DFT results

compound, system, theory, shortest germanium bond at the most stable domain-wall position [Å], Bader charge on Ge at the lowest-energy domain-wall site [e], "smallest Ge bond length, lower-energy domain [Å]", Bader charge on Ge in the energetically favoured domain [e]
Ge in place of Zr at the 180° domain wall on (010) in polar orthorhombic (Pca21) ZrO2, "with the tetragonal pattern reversed and the polar layers in register, which is locally Pbca, charge 0, defect at (0, 0, 0) of the non-polar parent's cell, one defect per 54 Å² of wall", r2SCAN+rVV10, 1.86, 2.51, 1.86, 2.51